| Formula | Symmetry | System | Theory | Remark | Result |
|---|---|---|---|---|---|
| zinc-blende ZnS(110) with as many H₂S as top-layer Zn, one in three dissociated to SH and H | - | C atom (in C2H5Zn; bonded to 3 H and C) of the adsorbed product of the step S-H* + ZnEt2 → S-ZnEt* + C2H6, coverage 0.82 × 10¹⁴ cm⁻² | HSE06 ΔSCF on r2SCAN+rVV10 geometries | not checked against measurements; the surface is metastable, as it has a lower form; the product may have lower forms | C 1s core-level shift (CLS) relative to C bonded to 3 H and C in gas-phase ZnEt2 -1.61 eV |
| As substituting for Ga near the interface of Al₂O₃ with the cation-terminated In₀.₅Ga₀.₅As(001) surface | - | 3.1 Å into the In0.5Ga0.5As from interface 1, the upper cation-terminated (001) face of In0.5Ga0.5As against Al2O3, at a site bonded to 4 As, Fermi level at the VBM of In0.5Ga0.5As, against grey As and α-Ga | DFT-HSE06 | one site in one model; the defect moves or rebonds away from this site; a hybrid's energy for a metal is a doubtful reference; not checked against measurements | formation energy of the 0 charge state 2.15 eV |
| Pt(MeCp)Me3 adsorbed on bare monoclinic HfO2(001) | - | molecular adsorption, coverage 0.95 nm⁻² | HSE06-D3//r2SCAN+rVV10 | not checked against measurements; partly dissociated, with a bond stretched by over 18%; the surface is metastable, as it has a lower form; a bond of the surface opens | binding energy to the surface (negative if bound) -2.80 eV |
| a-Ru₆₀Al₁₅O₂₅ | - | melt-and-quench method | DFT-PBEsol | its elements have begun to separate, so it may depend on the cell's size; a learned potential made the glass | typical distance from Al to the nearest atom of the same element 2.80 Å; typical Al→O NN distance 1.78 Å; typical Al→Ru NN distance 2.92 Å; typical distance from O to the nearest atom of the same element 2.52 Å; typical O→Ru NN distance 2.16 Å; typical distance from Ru to the nearest atom of the same element 2.48 Å |
| product complex of the gas-phase protolysis Pt(MeCp)(CH3)3 + PH3 → Pt(CH3)3(PH2) + MeCpH | - | singlet; MeCpH: 1-methylcyclopentadiene | r2SCAN-D4//ωB97X-D3(BJ) | not checked against measurements | ΔH(298 K) relative to separated reactants 26.2 kJ/mol |
| amorphous indium gallium zinc oxide with an atomic ratio of In:Ga:Zn = 1:3:6 | - | O atom (bonded to 1 Ga and 3 Zn; 3.06 Å from the defect) at an O vacancy (charge 0; the missing O was bonded to 1 Ga and 2 Zn; nearest metals Zn at 1.3 Å, Ga at 1.6 Å, Ga at 2.8 Å, Zn at 2.9 Å and Zn at 3.4 Å) | DFT-r2SCAN | not checked against measurements; a learned potential made the glass; with the core hole its sign may differ | O 1s BE shift (initial state only) vs. mean O BE of the defect-free film 0.07 eV; initial-state ΔBE(O 1s) vs. the same atom without the defect 0.04 eV |
| W | Im-3m | ordered alloy with Ti on 1 of 16 W sites, neutral W15Ti cell of symmetry Pm-3m, in tension along [100], other stresses relaxed | DFT-PBEsol | - | Cauchy stress at 15% tensile strain 31.1 GPa; Cauchy stress at 17.5% tensile strain 30.9 GPa; Cauchy stress at 20% tensile strain 28.1 GPa |
| RhH(CO)₄* → Rh(CO)₄* + H* on Rh(111) precovered with 6.0 CO/nm² | - | 1.01 nm² surface supercell | r2SCAN+rVV10//rev-vdW-DF2 | the same calculation in rev-vdW-DF2 missed its lab check on clean surfaces' barriers; the layer rearranges into a higher form than its reference, and a lower one may exist; the clean surface was searched harder than the layer; the slab's lower magnetic state isn't used; it binds differently on the clean surface; the clean surface's value is doubtful | difference in gas-referenced transition-state energy between the covered and clean surfaces (covered − clean) 0.59 eV |
| beta-Ga₂O₃ | - | Fe–Li defect pair (Fe_Ga–Liᵢ), charge +1, spin 5/2, on the Ga site with 6 O at a mean 2.00 Å, about C1 symmetry, nucleus: Ga with 4 O at 1.83 to 1.86 Å, 3.3 Å from the atom with the most spin | DFT-HSE06 | the isotropic part lacks core polarization | isotropic hf interaction constant a of ⁶⁹Ga 5.27 MHz; b(⁶⁹Ga) (axial hf term, A∥ = a + 2b) 0.80 MHz |
| 4H-SiC | - | substitutional Ta impurity at the C site (Ta_C), 4H, Ta_C(k), q = +3, Ta atom relaxed off-site, akin to an Ta_i–vacancy complex | DFT-r2SCAN | - | off-center displacement of Ta 1.37 Å |
| Ta diffusion along the coincidence interface of Ru(0001) with N-terminated TiN(111) | - | matched at 16:13 surface cells, rotated by 13.9°, TiN strained by 0.3% and 0.3% | DFT-PBEsol | the same calculation in r2SCAN missed its lab check; an idealized interface | energy barrier for migration along [21̄1̄0] of the pair formed by Ta on a Ru site and a Ru vacancy 2.82 eV; energy barrier for migration along [011̄0] of the pair formed by Ta on a Ru site and a Ru vacancy 2.82 eV |
| amorphous InGaZnO4 with 6.9 OH per nm² | - | band of the symmetric C-H stretch of CH3 bonded to C (2 modes per cell) at the reacting site after the step O-AlMe(OiPr)* + H2O → O-Al(OH)(OiPr)* + CH4 (earlier: AlMe2(OiPr) monomer binds at O-H and loses Me as CH4), 1.2 nm² cell | rev-vdW-DF2 | one small patch, and a learned potential made the glass; the product may have lower forms | d_avg of the bonds involved in the stretching mode 1.103 Å |
| Si0.5Ge0.5(100)-(2×1), with one Cl on each dimer atom | - | etch step H(g) → H (on the site's neighbour Si), with none of the surface's bonds parted (the first reaction of H• near the Si-Si back bond of (*Si)2SiCl2; once the site has reacted with 1 Cl2), near the site: one Si that starts bonded to Si at 2.33, Si at 2.35, Si at 2.35 and Ge at 2.41 Å, 1.22 nm² cell | r2SCAN+rVV10 | includes the strain of a crowded layer; one random arrangement of the alloy | zero-point energy correction to the adsorption energy prior to reaction 0.03 eV; ΔZPE_rxn (separated reactants → product) 0.15 eV |
| ZrSi₂ | Cmcm | free-standing wire, 0.93 nm across and running along [100],, Zr₅Si₁₀ per period, 15 atoms in total | PBEsol on rescaled r2SCAN geometries | this method missed its lab check on elements' work functions; partly reconstructed from the ideal cut | work function Φ 3.88 eV |
| protolytic elimination of HF from Ti(NH₂)F₃ + NH₃ to form Ti(NH₂)₂F₂ in the gas phase | - | - | collision-limit rate theory on ωB97M-V//ωB97X-D3(BJ) | this method missed its lab check on rates; no saddle was found, and the real rate may be far lower | log10 rate constant (upper bound, cm3 molecule-1 s-1, 100 °C, high-P limit) -23.4; log10 rate constant (upper bound, cm3 molecule-1 s-1, 200 °C, high-P limit) -20.4; log10 rate constant (upper bound, cm3 molecule-1 s-1, 300 °C, high-P limit) -18.4; log10 rate constant (upper bound, cm3 molecule-1 s-1, 400 °C, high-P limit) -16.9 |
| gas-phase abstraction Mo((CH3)3CN)2Cl2 + H → Mo(CH3C(CH2)(CH3)N)((CH3)3CN)Cl2 + H2 | - | - | ωB97M-V//ωB97X-D3(BJ) | this method missed its lab check on transition metals' reaction enthalpies; a species has a lower, rearranged form | ΔH_rxn at 298 K -2.5 kJ/mol; molar Gibbs energy change on reaction at 100 °C and a pressure of 1 bar -13.7 kJ/mol; molar Gibbs energy change on reaction at 200 °C and a pressure of 1 bar -17.0 kJ/mol; molar Gibbs energy change on reaction at 300 °C and a pressure of 1 bar -20.4 kJ/mol; molar Gibbs energy change on reaction at 400 °C and a pressure of 1 bar -23.9 kJ/mol |